compound	space group	system	functional	remark	E_surf [J/m^2]	measured
(001) N3NbTi2 surface	I4/mmm, No. 139	19.4 Å slab	PBE	-	1.30	-
(100) theta-Al2O3 surface	-	11.6 Å slab	PBEsol	doubtful: it includes the strain energy of another functional's geometry	1.01	Al2O3 (phase not stated): mean surface energy = 0.905 J/m² (face)
(110) ordered Mg0.5Cd0.5Se surface	I-42d, No. 122	6.4 Å slab	MACE-MPA-0 (machine-learned potential)	-	0.37	-
(11-20) CSi surface	R3m, No. 160	4.6 Å slab	non-SCC DFTB (tight binding)	-	2.59	CSi (phase not stated): mean surface energy = 2.8 J/m² (ceramic)